Simulation summary

Q: What does PBE0-D3(BJ)//ωB97X-D3(BJ) give for gaseous Ti(SiMe3)(OMe)3 (name: trimethoxo(trimethylsilyl)titanium) (remark: not checked against measurements)?
A: The IE_v is 7.38 eV, the AIE (cation rearranges) is 5.42 eV, the adiabatic electron affinity EA_ad is 0.60 eV and the vertical electron detachment energy of the anion is 1.43 eV.

Task: estimate the B2GP-PLYP-D3(BJ)//ωB97X-D3(BJ) result for gaseous TeMe(OSiMe3) (name: methyl(trimethylsiloxo)tellurium) (remark: not checked against measurements).
Answer: IE_v 7.77 eV, first adiabatic ionization energy 7.44 eV, adiabatic electron affinity EA_ad 0.83 eV and vertical electron detachment energy of the anion 2.08 eV

Q: What does B2GP-PLYP-D3(BJ)//ωB97X-D3(BJ) give for gaseous Fe(CO)4(N2) (name: tetracarbonyl(dinitrogen)iron) (remark: not checked against measurements; the double hybrid and the other functionals disagree)?
A: The IE_v is 9.48 eV and the first adiabatic ionization energy is 8.92 eV.

Task: estimate the r2SCAN-D4//ωB97X-D3(BJ) result for gaseous LaH(OiPr)2 (name: hydridodiisopropoxolanthanum) (remark: not checked against measurements).
Answer: IE_v 7.62 eV, AIE (cation rearranges) 6.60 eV, E(neutral) − E(anion) with both at the neutral equilibrium geometry 0.55 eV, adiabatic electron affinity EA_ad 0.61 eV and vertical electron detachment energy of the anion 0.70 eV

Task: estimate the CCSD(T)//ωB97X-D3(BJ) result for gaseous AlMe2(StBu) (name: (tert-butanethiolato)dimethylaluminium) (remark: not checked against measurements).
Answer: IE_v 8.88 eV, first adiabatic ionization energy 8.37 eV, adiabatic electron affinity EA_ad 0.22 eV and vertical electron detachment energy of the anion 1.18 eV

Task: estimate the PBE0-D3(BJ)//ωB97X-D3(BJ) result for gaseous Hf(OMe)4(NMe3) (name: tetramethoxo(trimethylamine)hafnium) (remark: not checked against measurements).
Answer: IE_v 8.61 eV and adiabatic IP (cation fragments into a weakly bound complex) 7.51 eV

Task: estimate the CCSD(T)//ωB97X-D3(BJ) result for gaseous SiMe2(OtBu) (name: (tert-butoxo)dimethylsilicon) (remark: not checked against measurements).
Answer: IE_v 7.02 eV, first adiabatic ionization energy 5.77 eV, E(neutral) − E(anion) with both at the neutral equilibrium geometry 0.39 eV, adiabatic electron affinity EA_ad 1.03 eV and vertical electron detachment energy of the anion 1.60 eV

Task: estimate the ωB97M-V//ωB97X-D3(BJ) result for gaseous Hf(GeH3)(NMe2)3 (name: tris(dimethylamido)(germyl)hafnium) (remark: not checked against measurements).
Answer: IE_v 8.24 eV and first adiabatic ionization energy 7.63 eV

Q: What does CCSD(T)//ωB97X-D3(BJ) give for gaseous ZrF4(CO) (name: carbonyltetrafluorozirconium) (remark: not checked against measurements)?
A: The IE_v is 14.44 eV, the adiabatic electron affinity EA_ad is 1.00 eV and the vertical electron detachment energy of the anion is 2.24 eV.

Q: What does CCSD(T)//ωB97X-D3(BJ) give for gaseous TaF4(NH2) (name: amidotetrafluorotantalum) (remark: not checked against measurements)?
A: The IE_v is 11.39 eV, the first adiabatic ionization energy is 10.04 eV, the E(neutral) − E(anion) with both at the neutral equilibrium geometry is 0.21 eV, the adiabatic electron affinity EA_ad is 0.77 eV and the vertical electron detachment energy of the anion is 1.38 eV.

Q: What does CCSD(T)//ωB97X-D3(BJ) give for gaseous GeCl3(OMe) (name: trichloro(methoxy)germane) (remark: not checked against measurements)?
A: The IE_v is 11.30 eV, the first adiabatic ionization energy is 10.47 eV, the E(neutral) − E(anion) with both at the neutral equilibrium geometry is 0.09 eV, the adiabatic electron affinity EA_ad is 1.46 eV and the vertical electron detachment energy of the anion is 3.23 eV.

Task: estimate the B2GP-PLYP-D3(BJ)//ωB97X-D3(BJ) result for gaseous Pt(CO)2(thf) (name: dicarbonyl(tetrahydrofuran)platinum) (remark: not checked against measurements).
Answer: IE_v 8.75 eV, first adiabatic ionization energy 7.53 eV, E(neutral) − E(anion) with both at the neutral equilibrium geometry 0.24 eV, EA (adiabatic, anion made up of loosely associated fragments) 0.87 eV and vertical electron detachment energy of the weakly bound anionic fragment complex 1.17 eV

Q: What does B2GP-PLYP-D3(BJ)//ωB97X-D3(BJ) give for gaseous Cu(acac)(PMe3) (name: (acetylacetonato)(trimethylphosphine)copper) (remark: not checked against measurements; the double hybrid and the other functionals disagree)?
A: The IE_v is 8.11 eV and the first adiabatic ionization energy is 7.31 eV.

Q: What does B2GP-PLYP-D3(BJ)//ωB97X-D3(BJ) give for gaseous MnCp(CO)2(PH3) (name: dicarbonyl(cyclopentadienyl)(phosphine)manganese) (remark: not checked against measurements; the double hybrid and the other functionals disagree)?
A: The IE_v is 7.95 eV and the first adiabatic ionization energy is 7.93 eV.

Task: estimate the B2GP-PLYP-D3(BJ)//ωB97X-D3(BJ) result for gaseous SbCl3(thf) (name: trichloro(tetrahydrofuran)antimony) (remark: not checked against measurements).
Answer: IE_v 9.79 eV, first adiabatic ionization energy 9.01 eV, E(neutral) − E(anion) with both at the neutral equilibrium geometry 0.08 eV, EA (adiabatic, anion made up of loosely associated fragments) 1.64 eV and vertical electron detachment energy of the weakly bound anionic fragment complex 3.66 eV

Task: estimate the r2SCAN-D4//ωB97X-D3(BJ) result for gaseous W(CO)5(py) (name: pentacarbonyl(pyridine)tungsten) (remark: not checked against measurements).
Answer: IE_v 7.51 eV, first adiabatic ionization energy 7.44 eV, E(neutral) − E(anion) with both at the neutral equilibrium geometry 0.82 eV, adiabatic electron affinity EA_ad 1.07 eV and vertical electron detachment energy of the anion 1.10 eV

Q: What does B2GP-PLYP-D3(BJ)//ωB97X-D3(BJ) give for gaseous PdMe2(PMe3) (name: dimethyl(trimethylphosphine)palladium) (remark: not checked against measurements)?
A: The IE_v is 7.62 eV, the AIE (cation rearranges) is 5.80 eV, the adiabatic electron affinity EA_ad is 0.30 eV and the vertical electron detachment energy of the anion is 0.66 eV.

Q: What does CCSD(T)//ωB97X-D3(BJ) give for gaseous VI4 (name: vanadium tetraiodide) (remark: not checked against measurements; a large triples correction; this method's vertical and adiabatic electronic energies are in an impossible order, so at least one is poor)?
A: The IE_v is 7.62 eV and the first adiabatic ionization energy is 7.78 eV.

Q: What does r2SCAN-D4//ωB97X-D3(BJ) give for gaseous BMe2Ph (name: dimethyl(phenyl)borane) (remark: not checked against measurements)?
A: The IE_v is 9.04 eV and the first adiabatic ionization energy is 8.53 eV.

Task: estimate the B2GP-PLYP-D3(BJ)//ωB97X-D3(BJ) result for gaseous SeH(NiPr2) (name: (diisopropylamido)hydridoselenium) (remark: not checked against measurements).
Answer: IE_v 8.16 eV, EA (adiabatic, anion made up of loosely associated fragments) 0.57 eV and vertical electron detachment energy of the weakly bound anionic fragment complex 2.44 eV

Q: What does ωB97M-V//ωB97X-D3(BJ) give for gaseous Ni(allyl)(hfac) (name: (allyl)(hexafluoroacetylacetonato)nickel) (remark: not checked against measurements; the double hybrid and the other functionals disagree)?
A: The IE_v is 8.20 eV.

Q: What does PBE0-D3(BJ)//ωB97X-D3(BJ) give for gaseous Y(vinyl)3 (name: trivinylyttrium) (remark: not checked against measurements)?
A: The IE_v is 8.40 eV, the AIE (cation rearranges) is 4.82 eV, the adiabatic electron affinity EA_ad is 0.40 eV and the vertical electron detachment energy of the anion is 0.81 eV.

Q: What does B2GP-PLYP-D3(BJ)//ωB97X-D3(BJ) give for gaseous ScCl3(PMe3) (name: trichloro(trimethylphosphine)scandium) (remark: not checked against measurements)?
A: The IE_v is 10.05 eV, the first adiabatic ionization energy is 8.91 eV, the E(neutral) − E(anion) with both at the neutral equilibrium geometry is -0.13 eV, the adiabatic electron affinity EA_ad is 0.59 eV and the vertical electron detachment energy of the anion is 1.17 eV.

Task: estimate the ωB97M-V//ωB97X-D3(BJ) result for gaseous NbCl4(OtBu) (name: (tert-butoxo)tetrachloroniobium) (remark: not checked against measurements).
Answer: IE_v 10.48 eV, E(neutral) − E(anion) with both at the neutral equilibrium geometry 2.51 eV, adiabatic electron affinity EA_ad 2.91 eV and vertical electron detachment energy of the anion 3.18 eV

Q: What does PBE0-D3(BJ)//ωB97X-D3(BJ) give for gaseous LaH(OEt)2 (name: diethoxohydridolanthanum) (remark: not checked against measurements)?
A: The IE_v is 7.94 eV, the AIE (cation rearranges) is 6.69 eV, the E(neutral) − E(anion) with both at the neutral equilibrium geometry is 0.53 eV, the adiabatic electron affinity EA_ad is 0.58 eV and the vertical electron detachment energy of the anion is 0.69 eV.

Task: estimate the r2SCAN-D4//ωB97X-D3(BJ) result for gaseous SbH(iPr)2 (name: hydridodiisopropylantimony) (remark: not checked against measurements).
Answer: IE_v 8.07 eV and first adiabatic ionization energy 7.65 eV

Q: What does ωB97M-V//ωB97X-D3(BJ) give for gaseous PdF(acac) (name: (acetylacetonato)fluoropalladium) (remark: not checked against measurements)?
A: The IE_v is 9.08 eV, the first adiabatic ionization energy is 8.70 eV, the E(neutral) − E(anion) with both at the neutral equilibrium geometry is 1.56 eV, the adiabatic electron affinity EA_ad is 2.31 eV and the vertical electron detachment energy of the anion is 3.09 eV.

Q: What does r2SCAN-D4//ωB97X-D3(BJ) give for gaseous Zn(OSiMe3)2 (name: bis(trimethylsiloxo)zinc) (remark: not checked against measurements; this method's vertical and adiabatic electronic energies are in an impossible order, so at least one is poor)?
A: The IE_v is 8.62 eV and the first adiabatic ionization energy is 8.66 eV.

Task: estimate the CCSD(T)//ωB97X-D3(BJ) result for gaseous Ti(iPr)Cl3 (name: trichloro(isopropyl)titanium) (remark: not checked against measurements).
Answer: IE_v 9.64 eV, first adiabatic ionization energy 8.94 eV, E(neutral) − E(anion) with both at the neutral equilibrium geometry 1.57 eV, adiabatic electron affinity EA_ad 2.06 eV and vertical electron detachment energy of the anion 2.45 eV

Q: What does CCSD(T)//ωB97X-D3(BJ) give for gaseous GaMe(OSiMe3) (name: methyl(trimethylsiloxo)gallium) (remark: not checked against measurements)?
A: The IE_v is 7.50 eV, the first adiabatic ionization energy is 6.34 eV, the E(neutral) − E(anion) with both at the neutral equilibrium geometry is 1.20 eV, the adiabatic electron affinity EA_ad is 1.66 eV and the vertical electron detachment energy of the anion is 2.04 eV.

Q: What does r2SCAN-D4//ωB97X-D3(BJ) give for gaseous PH(NEtMe)2 (name: bis(ethylmethylamino)phosphine) (remark: not checked against measurements)?
A: The IE_v is 7.43 eV and the first adiabatic ionization energy is 6.91 eV.

Q: What does CCSD(T)//ωB97X-D3(BJ) give for gaseous SnEtCl3 (name: trichloro(ethyl)tin) (remark: not checked against measurements)?
A: The IE_v is 10.84 eV, the first adiabatic ionization energy is 9.98 eV, the E(neutral) − E(anion) with both at the neutral equilibrium geometry is 0.28 eV, the adiabatic electron affinity EA_ad is 1.68 eV and the vertical electron detachment energy of the anion is 3.10 eV.